First-principles data

1. Pb3Bi2 in P-3m1: DFT-PBEsol (remark: doubtful) average DOS within approximately ±0.2 eV of the Fermi level 0.378 states/eV per atom
2. WVS2Te2 in P3m1, +4.5% biaxial strain in the (0001) plane, other dimensions held: PBE+D3(BJ) electronic DOS g(EF) 0.426 states/eV per atom, spin polarization near the Fermi level -70.59 %, largest local magnetic moment (spin contribution) 0.683 μ_B, strain energy per atom 46.95 meV/atom, ⟨σ∥⟩ (tension positive) 7.750 GPa
3. ordered In0.75Ga0.25P in P-43m: DFT (LDA) ΔEf -0.25 eV atom⁻¹
4. RhTi5Al6 in P4/mmm: DFT (LDA) calculated energy band gap 0.00 eV
5. ordered Ga0.75Al0.25N in Pm: vdW-DF-C09 conduction-band effective mass 0.21 m_0
6. NbVReWS8 in Pmm2: PBE+D3(BJ) volume per atom 17.0 A^3/atom
7. B20 MnSi, -1.2% [110] uniaxial strain: DFT (LDA) net magnetization 0.48 μ_B/atom; vs expt.: unstrained MnSi (P213): saturation moment per atom = 0.2 μB (below Curie temperature)
8. Ba2TiSnO6 in P4/mmm, pressurized to 4 GPa: DFT-PBEsol a-axis length 5.673 Å, length of lattice vector c 4.030 Å, density 6.878 g cm⁻³, ⟨dNN⟩ 2.147 Å, minimum distance from Ba to its nearest neighbors 2.837 Å, maximum first-shell bond length around barium 2.844 Å
9. EuFe4B4 in P4_2/n: PBE+U a-axis length 7.050 Å, length of lattice vector c 3.822 Å
10. Ag2In3 in P-3m1: DFT-PBE average DOS within approximately ±0.2 eV of the Fermi level 0.406 states/eV per atom
11. Cu2ZnSnO4 in P4mm, at 3 GPa: r2SCAN+D3(BJ) relative volume variation -8.100 %
12. BaSrTi2O6 in Pmm2, +2.4% uniaxial strain along [001], other dimensions held: PET-MAD-S 1.6 (machine-learned potential) strain energy per atom 4.447 meV/atom, tension-positive uniaxial stress 4.538 GPa
13. Ba2PSbSe6 in Fm-3m: MACE-MPA-0 (machine-learned potential) frequency of the lowest Γ-point optical mode (negative values denote imaginary frequencies) -150.2 1/cm
14. CdHgSTe in Pmm2: PET-MAD-S 1.6 (machine-learned potential) shear modulus (VRH average) 10.52 GPa, E_Hill 29.32 GPa, ν (Hill average) 0.394, longitudinal sound velocity vl (polycrystalline) 3.045 km/s, isotropic aggregate VS 1.276 km/s, θD from elastic constants 137.7 K
15. magnetite (Fe3O4) in Fd-3m: DFT-PBE (remark: not the ground state) density 4.963 g cm⁻³, ⟨dNN⟩ 1.978 Å, a-axis length 8.526 Å, average distance from the Fe site to its first coordination shell 2.044 Å; vs expt.: density = 5.18 g/cm³ (cubic, 293 K), a = 8.395 Å (magnetite (spinel), 296 K, X-ray diffraction)
16. AgNi in P4/mmm, +1.2% uniaxial strain along [001]: DFT-r2SCAN net magnetization 0.20 μ_B/atom